Calculated properties

Calculations on the point defect W_Ge in beta-MoGe2 (1/18 substitution) with r2SCAN meta-GGA yield a lattice parameter along the a axis of 3.325 Å, a cell parameter along the c axis of 8.273 Å, an average bond length at the dopant site (10 nearest neighbors) of 2.712 Å and a per-atom volume change ΔV/V_0 of 1.343 %.

Calculations on monoclinic VTaSnS6 [Cm] with MS-B86bl yield a net spin moment of 0.22 Bohr magnetons per atom.

With DFT (PBEsol), we obtain for the (010) face of monoclinic NiFeB2 [P21/m] (slab thickness = 4.5 Å) an avg. NN distance r_NN of 1.926 Å, a z_max − z_min of the slab's atomic positions of 2.912 Å and a separation of the closest pair of atoms of 1.773 Å.

With SCAN, we obtain for the point defect Al_B in rhombohedral YCaB2O6 [R-3] (1/8 substitution) (remark: doubtful: it includes the strain energy of another functional's geometry) a substitution energy E_sub of -0.28 eV.